First-principles data

* In2AgKS4 in I-42m, no. 121, face: (0 0 1): a learned potential, on slabs that it relaxed and DFT didn't ⟨γ⟩_Wulff (MLIP-relaxed slabs, not DFT-relaxed) 0.29 J m-2, relative area of the predominant {hkl} family on the equilibrium crystal shape (ECS), from MLIP-optimized slabs without DFT reoptimization 63 %, flatness of the Wulff polyhedron based on surface slabs relaxed only with a machine-learned force field 1.14, elongation of the equilibrium crystal shape from slabs relaxed with a machine-learned potential rather than DFT 1, sphericity Ψ of the Wulff construction from slabs optimized with a machine-learned interatomic potential and not with DFT 0.82, relative area of the {001} form in the equilibrium morphology (slabs optimised with a machine-learning force field, not by DFT) 35 %
* SnTe4 in I41/a: a learned potential, on slabs that it relaxed and DFT didn't ⟨γ⟩_Wulff (MLIP-relaxed slabs, not DFT-relaxed) 0.26 J m-2, relative area of the predominant {hkl} family on the equilibrium crystal shape (ECS), from MLIP-optimized slabs without DFT reoptimization 28 %, flatness of the Wulff polyhedron based on surface slabs relaxed only with a machine-learned force field 1, elongation of the equilibrium crystal shape from slabs relaxed with a machine-learned potential rather than DFT 1.48, sphericity Ψ of the Wulff construction from slabs optimized with a machine-learned interatomic potential and not with DFT 0.92
* spinel V2AlO4 in Fd-3m, no. 227: a learned potential, on slabs that it relaxed and DFT didn't ⟨γ⟩_Wulff (MLIP-relaxed slabs, not DFT-relaxed) 2.07 J m-2, relative area of the predominant {hkl} family on the equilibrium crystal shape (ECS), from MLIP-optimized slabs without DFT reoptimization 78 %, flatness of the Wulff polyhedron based on surface slabs relaxed only with a machine-learned force field 1, elongation of the equilibrium crystal shape from slabs relaxed with a machine-learned potential rather than DFT 1, sphericity Ψ of the Wulff construction from slabs optimized with a machine-learned interatomic potential and not with DFT 0.96
* WRb8P4 in Fd-3m, no. 227: a learned potential, on slabs that it relaxed and DFT didn't ⟨γ⟩_Wulff (MLIP-relaxed slabs, not DFT-relaxed) 0.20 J m-2, relative area of the predominant {hkl} family on the equilibrium crystal shape (ECS), from MLIP-optimized slabs without DFT reoptimization 84 %, flatness of the Wulff polyhedron based on surface slabs relaxed only with a machine-learned force field 1, elongation of the equilibrium crystal shape from slabs relaxed with a machine-learned potential rather than DFT 1, sphericity Ψ of the Wulff construction from slabs optimized with a machine-learned interatomic potential and not with DFT 0.89
* YHg2 in P6/mmm, face: (0 0 1): a learned potential, on slabs that it relaxed and DFT didn't ⟨γ⟩_Wulff (MLIP-relaxed slabs, not DFT-relaxed) 1.20 J m-2, relative area of the predominant {hkl} family on the equilibrium crystal shape (ECS), from MLIP-optimized slabs without DFT reoptimization 53 %, flatness of the Wulff polyhedron based on surface slabs relaxed only with a machine-learned force field 1.27, elongation of the equilibrium crystal shape from slabs relaxed with a machine-learned potential rather than DFT 1, sphericity Ψ of the Wulff construction from slabs optimized with a machine-learned interatomic potential and not with DFT 0.96, relative area of the {001} form in the equilibrium morphology (slabs optimised with a machine-learning force field, not by DFT) 0.00 %
* Bi2SrO4 in C2/m, no. 12: a learned potential, on slabs that it relaxed and DFT didn't ⟨γ⟩_Wulff (MLIP-relaxed slabs, not DFT-relaxed) 0.28 J m-2, relative area of the predominant {hkl} family on the equilibrium crystal shape (ECS), from MLIP-optimized slabs without DFT reoptimization 57 %, flatness of the Wulff polyhedron based on surface slabs relaxed only with a machine-learned force field 2.46, elongation of the equilibrium crystal shape from slabs relaxed with a machine-learned potential rather than DFT 1.56, sphericity Ψ of the Wulff construction from slabs optimized with a machine-learned interatomic potential and not with DFT 0.74
* Co4NbP2 in P42/mnm, no. 136: a learned potential, on slabs that it relaxed and DFT didn't ⟨γ⟩_Wulff (MLIP-relaxed slabs, not DFT-relaxed) 2.43 J m-2, relative area of the predominant {hkl} family on the equilibrium crystal shape (ECS), from MLIP-optimized slabs without DFT reoptimization 51 %, flatness of the Wulff polyhedron based on surface slabs relaxed only with a machine-learned force field 1.01, elongation of the equilibrium crystal shape from slabs relaxed with a machine-learned potential rather than DFT 1, sphericity Ψ of the Wulff construction from slabs optimized with a machine-learned interatomic potential and not with DFT 0.96
* Na3CoPt2Sn3 in P-62m, face: (0 0 1): a learned potential, on slabs that it relaxed and DFT didn't ⟨γ⟩_Wulff (MLIP-relaxed slabs, not DFT-relaxed) 0.71 J m-2, relative area of the predominant {hkl} family on the equilibrium crystal shape (ECS), from MLIP-optimized slabs without DFT reoptimization 64 %, flatness of the Wulff polyhedron based on surface slabs relaxed only with a machine-learned force field 1.19, elongation of the equilibrium crystal shape from slabs relaxed with a machine-learned potential rather than DFT 1, sphericity Ψ of the Wulff construction from slabs optimized with a machine-learned interatomic potential and not with DFT 0.94, relative area of the {001} form in the equilibrium morphology (slabs optimised with a machine-learning force field, not by DFT) 0.00 %
* Cu2MnAl Heusler alloy in Fm-3m, face: (1 0 0): a learned potential, on slabs that it relaxed and DFT didn't ⟨γ⟩_Wulff (MLIP-relaxed slabs, not DFT-relaxed) 1.76 J m-2, relative area of the predominant {hkl} family on the equilibrium crystal shape (ECS), from MLIP-optimized slabs without DFT reoptimization 64 %, flatness of the Wulff polyhedron based on surface slabs relaxed only with a machine-learned force field 1, elongation of the equilibrium crystal shape from slabs relaxed with a machine-learned potential rather than DFT 1, sphericity Ψ of the Wulff construction from slabs optimized with a machine-learned interatomic potential and not with DFT 0.96, relative area of the {100} form in the equilibrium morphology (slabs optimised with a machine-learning force field, not by DFT) 6 %
* K2Mg3Mo6O16 in P-3m1: a learned potential, on slabs that it relaxed and DFT didn't ⟨γ⟩_Wulff (MLIP-relaxed slabs, not DFT-relaxed) 0.84 J m-2, relative area of the predominant {hkl} family on the equilibrium crystal shape (ECS), from MLIP-optimized slabs without DFT reoptimization 53 %, flatness of the Wulff polyhedron based on surface slabs relaxed only with a machine-learned force field 2.56, elongation of the equilibrium crystal shape from slabs relaxed with a machine-learned potential rather than DFT 1, sphericity Ψ of the Wulff construction from slabs optimized with a machine-learned interatomic potential and not with DFT 0.79
* BeCN2 in P-3c1: a learned potential, on slabs that it relaxed and DFT didn't ⟨γ⟩_Wulff (MLIP-relaxed slabs, not DFT-relaxed) 0.56 J m-2, relative area of the predominant {hkl} family on the equilibrium crystal shape (ECS), from MLIP-optimized slabs without DFT reoptimization 82 %, flatness of the Wulff polyhedron based on surface slabs relaxed only with a machine-learned force field 1, elongation of the equilibrium crystal shape from slabs relaxed with a machine-learned potential rather than DFT 4.14, sphericity Ψ of the Wulff construction from slabs optimized with a machine-learned interatomic potential and not with DFT 0.75
* CuSrN in P4/mmm, no. 123: a learned potential, on slabs that it relaxed and DFT didn't ⟨γ⟩_Wulff (MLIP-relaxed slabs, not DFT-relaxed) 0.96 J m-2, relative area of the predominant {hkl} family on the equilibrium crystal shape (ECS), from MLIP-optimized slabs without DFT reoptimization 31 %, flatness of the Wulff polyhedron based on surface slabs relaxed only with a machine-learned force field 1, elongation of the equilibrium crystal shape from slabs relaxed with a machine-learned potential rather than DFT 1.15, sphericity Ψ of the Wulff construction from slabs optimized with a machine-learned interatomic potential and not with DFT 0.95
* LaNd2O4 in R-3m: a learned potential, on slabs that it relaxed and DFT didn't ⟨γ⟩_Wulff (MLIP-relaxed slabs, not DFT-relaxed) 0.98 J m-2, relative area of the predominant {hkl} family on the equilibrium crystal shape (ECS), from MLIP-optimized slabs without DFT reoptimization 29 %, flatness of the Wulff polyhedron based on surface slabs relaxed only with a machine-learned force field 1.26, elongation of the equilibrium crystal shape from slabs relaxed with a machine-learned potential rather than DFT 1, sphericity Ψ of the Wulff construction from slabs optimized with a machine-learned interatomic potential and not with DFT 0.93
* rutile chromium dioxide in P42/mnm, no. 136, face: (0 0 1): a learned potential, on slabs that it relaxed and DFT didn't ⟨γ⟩_Wulff (MLIP-relaxed slabs, not DFT-relaxed) 1.18 J m-2, relative area of the predominant {hkl} family on the equilibrium crystal shape (ECS), from MLIP-optimized slabs without DFT reoptimization 43 %, flatness of the Wulff polyhedron based on surface slabs relaxed only with a machine-learned force field 1, elongation of the equilibrium crystal shape from slabs relaxed with a machine-learned potential rather than DFT 1.17, sphericity Ψ of the Wulff construction from slabs optimized with a machine-learned interatomic potential and not with DFT 0.95, relative area of the {001} form in the equilibrium morphology (slabs optimised with a machine-learning force field, not by DFT) 9 %
* Zr3ScN4 in Pm-3m, no. 221: a learned potential, on slabs that it relaxed and DFT didn't ⟨γ⟩_Wulff (MLIP-relaxed slabs, not DFT-relaxed) 1.87 J m-2, relative area of the predominant {hkl} family on the equilibrium crystal shape (ECS), from MLIP-optimized slabs without DFT reoptimization 100 %, flatness of the Wulff polyhedron based on surface slabs relaxed only with a machine-learned force field 1, elongation of the equilibrium crystal shape from slabs relaxed with a machine-learned potential rather than DFT 1, sphericity Ψ of the Wulff construction from slabs optimized with a machine-learned interatomic potential and not with DFT 0.81
* Ti13O15 in Pm-3n: a learned potential, on slabs that it relaxed and DFT didn't ⟨γ⟩_Wulff (MLIP-relaxed slabs, not DFT-relaxed) 1.38 J m-2, relative area of the predominant {hkl} family on the equilibrium crystal shape (ECS), from MLIP-optimized slabs without DFT reoptimization 100 %, flatness of the Wulff polyhedron based on surface slabs relaxed only with a machine-learned force field 1, elongation of the equilibrium crystal shape from slabs relaxed with a machine-learned potential rather than DFT 1, sphericity Ψ of the Wulff construction from slabs optimized with a machine-learned interatomic potential and not with DFT 0.81
* Ga3ZnNaGeTe4 in P213, no. 198: a learned potential, on slabs that it relaxed and DFT didn't ⟨γ⟩_Wulff (MLIP-relaxed slabs, not DFT-relaxed) 0.46 J m-2, relative area of the predominant {hkl} family on the equilibrium crystal shape (ECS), from MLIP-optimized slabs without DFT reoptimization 85 %, flatness of the Wulff polyhedron based on surface slabs relaxed only with a machine-learned force field 1, elongation of the equilibrium crystal shape from slabs relaxed with a machine-learned potential rather than DFT 1, sphericity Ψ of the Wulff construction from slabs optimized with a machine-learned interatomic potential and not with DFT 0.93
* SnZrSe4 in Cmc21, no. 36: a learned potential, on slabs that it relaxed and DFT didn't ⟨γ⟩_Wulff (MLIP-relaxed slabs, not DFT-relaxed) 0.33 J m-2, relative area of the predominant {hkl} family on the equilibrium crystal shape (ECS), from MLIP-optimized slabs without DFT reoptimization 43 %, flatness of the Wulff polyhedron based on surface slabs relaxed only with a machine-learned force field 2.36, elongation of the equilibrium crystal shape from slabs relaxed with a machine-learned potential rather than DFT 1.96, sphericity Ψ of the Wulff construction from slabs optimized with a machine-learned interatomic potential and not with DFT 0.74
* trigonal GST-147: a learned potential, on slabs that it relaxed and DFT didn't ⟨γ⟩_Wulff (MLIP-relaxed slabs, not DFT-relaxed) 0.33 J m-2, relative area of the predominant {hkl} family on the equilibrium crystal shape (ECS), from MLIP-optimized slabs without DFT reoptimization 40 %, flatness of the Wulff polyhedron based on surface slabs relaxed only with a machine-learned force field 1.79, elongation of the equilibrium crystal shape from slabs relaxed with a machine-learned potential rather than DFT 1, sphericity Ψ of the Wulff construction from slabs optimized with a machine-learned interatomic potential and not with DFT 0.87
* NaMgWN3 in Pca21: a learned potential, on slabs that it relaxed and DFT didn't ⟨γ⟩_Wulff (MLIP-relaxed slabs, not DFT-relaxed) 0.91 J m-2, relative area of the predominant {hkl} family on the equilibrium crystal shape (ECS), from MLIP-optimized slabs without DFT reoptimization 61 %, flatness of the Wulff polyhedron based on surface slabs relaxed only with a machine-learned force field 2.9, elongation of the equilibrium crystal shape from slabs relaxed with a machine-learned potential rather than DFT 1.12, sphericity Ψ of the Wulff construction from slabs optimized with a machine-learned interatomic potential and not with DFT 0.75
* Ga4SbAs3 in P-43m, face: (1 0 0): a learned potential, on slabs that it relaxed and DFT didn't ⟨γ⟩_Wulff (MLIP-relaxed slabs, not DFT-relaxed) 0.80 J m-2, relative area of the predominant {hkl} family on the equilibrium crystal shape (ECS), from MLIP-optimized slabs without DFT reoptimization 97 %, flatness of the Wulff polyhedron based on surface slabs relaxed only with a machine-learned force field 1, elongation of the equilibrium crystal shape from slabs relaxed with a machine-learned potential rather than DFT 1, sphericity Ψ of the Wulff construction from slabs optimized with a machine-learned interatomic potential and not with DFT 0.91, relative area of the {100} form in the equilibrium morphology (slabs optimised with a machine-learning force field, not by DFT) 3 %
* lanthanum (La) in P4/mmm, no. 123: a learned potential, on slabs that it relaxed and DFT didn't ⟨γ⟩_Wulff (MLIP-relaxed slabs, not DFT-relaxed) 0.88 J m-2, relative area of the predominant {hkl} family on the equilibrium crystal shape (ECS), from MLIP-optimized slabs without DFT reoptimization 31 %, flatness of the Wulff polyhedron based on surface slabs relaxed only with a machine-learned force field 1.01, elongation of the equilibrium crystal shape from slabs relaxed with a machine-learned potential rather than DFT 1, sphericity Ψ of the Wulff construction from slabs optimized with a machine-learned interatomic potential and not with DFT 0.95
* BaCuAu in P63/mmc: a learned potential, on slabs that it relaxed and DFT didn't ⟨γ⟩_Wulff (MLIP-relaxed slabs, not DFT-relaxed) 0.74 J m-2, relative area of the predominant {hkl} family on the equilibrium crystal shape (ECS), from MLIP-optimized slabs without DFT reoptimization 85 %, flatness of the Wulff polyhedron based on surface slabs relaxed only with a machine-learned force field 1.1, elongation of the equilibrium crystal shape from slabs relaxed with a machine-learned potential rather than DFT 1, sphericity Ψ of the Wulff construction from slabs optimized with a machine-learned interatomic potential and not with DFT 0.92
* MgSr2N2 in I4/m, no. 87: a learned potential, on slabs that it relaxed and DFT didn't ⟨γ⟩_Wulff (MLIP-relaxed slabs, not DFT-relaxed) 0.70 J m-2, relative area of the predominant {hkl} family on the equilibrium crystal shape (ECS), from MLIP-optimized slabs without DFT reoptimization 46 %, flatness of the Wulff polyhedron based on surface slabs relaxed only with a machine-learned force field 1, elongation of the equilibrium crystal shape from slabs relaxed with a machine-learned potential rather than DFT 1.26, sphericity Ψ of the Wulff construction from slabs optimized with a machine-learned interatomic potential and not with DFT 0.91
* zinc metaarsenite (ZnAs2O4) in P42/mbc, no. 135: a learned potential, on slabs that it relaxed and DFT didn't ⟨γ⟩_Wulff (MLIP-relaxed slabs, not DFT-relaxed) 0.43 J m-2, relative area of the predominant {hkl} family on the equilibrium crystal shape (ECS), from MLIP-optimized slabs without DFT reoptimization 52 %, flatness of the Wulff polyhedron based on surface slabs relaxed only with a machine-learned force field 1, elongation of the equilibrium crystal shape from slabs relaxed with a machine-learned potential rather than DFT 1.59, sphericity Ψ of the Wulff construction from slabs optimized with a machine-learned interatomic potential and not with DFT 0.88
* Zr2Ge2SbTe in P4/nmm: a learned potential, on slabs that it relaxed and DFT didn't ⟨γ⟩_Wulff (MLIP-relaxed slabs, not DFT-relaxed) 0.76 J m-2, relative area of the predominant {hkl} family on the equilibrium crystal shape (ECS), from MLIP-optimized slabs without DFT reoptimization 63 %, flatness of the Wulff polyhedron based on surface slabs relaxed only with a machine-learned force field 3.48, elongation of the equilibrium crystal shape from slabs relaxed with a machine-learned potential rather than DFT 1, sphericity Ψ of the Wulff construction from slabs optimized with a machine-learned interatomic potential and not with DFT 0.72
* CsHf3N4 in P63/mmc: a learned potential, on slabs that it relaxed and DFT didn't ⟨γ⟩_Wulff (MLIP-relaxed slabs, not DFT-relaxed) 0.51 J m-2, relative area of the predominant {hkl} family on the equilibrium crystal shape (ECS), from MLIP-optimized slabs without DFT reoptimization 79 %, flatness of the Wulff polyhedron based on surface slabs relaxed only with a machine-learned force field 7.12, elongation of the equilibrium crystal shape from slabs relaxed with a machine-learned potential rather than DFT 1, sphericity Ψ of the Wulff construction from slabs optimized with a machine-learned interatomic potential and not with DFT 0.53
* Sn2KSb2 in R-3m, no. 166: a learned potential, on slabs that it relaxed and DFT didn't ⟨γ⟩_Wulff (MLIP-relaxed slabs, not DFT-relaxed) 0.46 J m-2, relative area of the predominant {hkl} family on the equilibrium crystal shape (ECS), from MLIP-optimized slabs without DFT reoptimization 62 %, flatness of the Wulff polyhedron based on surface slabs relaxed only with a machine-learned force field 1, elongation of the equilibrium crystal shape from slabs relaxed with a machine-learned potential rather than DFT 1.11, sphericity Ψ of the Wulff construction from slabs optimized with a machine-learned interatomic potential and not with DFT 0.95
* GeSi2P3 in P4/m, no. 83: a learned potential, on slabs that it relaxed and DFT didn't ⟨γ⟩_Wulff (MLIP-relaxed slabs, not DFT-relaxed) 0.62 J m-2, relative area of the predominant {hkl} family on the equilibrium crystal shape (ECS), from MLIP-optimized slabs without DFT reoptimization 73 %, flatness of the Wulff polyhedron based on surface slabs relaxed only with a machine-learned force field 1, elongation of the equilibrium crystal shape from slabs relaxed with a machine-learned potential rather than DFT 2, sphericity Ψ of the Wulff construction from slabs optimized with a machine-learned interatomic potential and not with DFT 0.83